DFT results

* GeTe (010) (Cmc2_1): r2SCAN+D4 γ_surf 0.1 J/m²
* LiHgAsS4 (I-4): r2SCAN+rVV10 cell volume per atom 22 Å3/atom
* KUS3 (I4/mcm): r²SCAN total magnetic moment per atom 0.0 μB per atom
* Mg4VO5 (R-3m), temperature: 300: Boltzmann equation in r2SCAN+U (remark: without scattering by spins) isotropically averaged lattice contribution to the thermal conductivity at 300 K (DFT+U, r2SCAN functional) 25.8 W/m-K
* Gd3PtP3 (P6_3/mmc): r²SCAN compression modulus 104 GPa
* RuP4 (P41212): r²SCAN compression modulus 157 GPa
* CuAu2O4 (I4_1/a), temperature: 300: Boltzmann equation in the hybrid HSE06 (remark: without scattering by spins) average lattice thermal conductivity at 300 K from the Boltzmann transport equation (HSE06) 42.97 W/m-K, HSE06 lattice thermal conductivity along the least conductive direction at 300 K 9.87 W/m-K, κ_lat anisotropy (most conductive over least conductive direction) at T = 300 K in HSE06 11.1
* WB2 (10-14) (R-3m): r²SCAN workfunction 4.9 eV
* Lu5Y5Ni4Pt4Au2Sn2Bi4Sb4 (I-4): r²SCAN G-modulus 51.3 GPa, modulus of elasticity 131 GPa
* RuVO4 (P2_1), double counting: following, bands: r2scan, kelvin: 600: r2SCAN+DMFT at 600 K change in resistivity ρ on lowering the assumed scattering rate from Γ to Γ/10 39 %, paramagnetic-state electron thermal conductivity at 600 K from dynamical mean-field theory 2.7 W/m-K
* Re3CoO (P-3m1): r²SCAN compression modulus 119 GPa
* Sc3HfN4 (Pm-3m): G₀W₀@r2SCAN (remark: a lower bound) G0W0 quasiparticle lifetime of holes 2 eV below the Fermi level 32.9 fs, hole λ_inel (2 eV, G₀W₀) 15.0 nm
* SnBrF (30-1) (P2_1/c): r²SCAN γ_surf 0.1 J/m²
* RbErBeCl6 (P3): r2SCAN+rVV10 (remark: 4f moments left out) total magnetic moment per atom 0.0 μB per atom
* NiGeS (Pca2_1): r2SCAN+rVV10 cell volume per atom 15 Å3/atom
* MgNiMnF6 (P-42_1m), temperature: 300: Boltzmann equation in r2SCAN+U mean phonon Γ/ω at 300 K (r2SCAN+U BTE) 2.00 %, coherence fraction κC/κL at 300 K (r2SCAN+U, BTE) 8.52 %
* LiHg2GaS4 (I-42m): HSE06+D3 total magnetic moment per atom 0.0 μB per atom
* Ru2Ir2BeSi2 (Pnma): GGA-PBEsol calculated E_gap 0.0 eV
* Sr3Ge2O7 (I4/mmm): r²SCAN formation energy per atom -2.6 eV per atom
* MgCd2Sb6 (I4_122), temperature: 600, bands: hse06, carriers: holes, doping: 19: r2SCAN's bands fitted to HSE06's (with spin-orbit coupling) HSE06+SOC band gap of the bands used 0.43 eV
* Au3Sn2Si3P6 (I-43m): r²SCAN mass density 6.61 g/cm³, energy relative to competing phases 6 meV/atom, cohesive energy per atom 3.82 eV per atom
* NaAlBiSb3 (Pnma), temperature: 600, bands: hse06, carriers: holes, doping: 19: strained cells' stresses (r2SCAN+rVV10) longitudinal elastic constant cl (input to AMSET) 46 GPa
* Zn11SiSb9As (P1), temperature: 600, bands: hse06, carriers: holes, doping: 19: strained cells' levels (r2SCAN, without spin-orbit coupling) hole deformation potential 1.7 eV
* Cs2CaH4 (I4/mmm): HSE calculated lowest direct bandgap 4.10 eV, mass density 3.12 g/cm³, energy relative to competing phases -5 meV/atom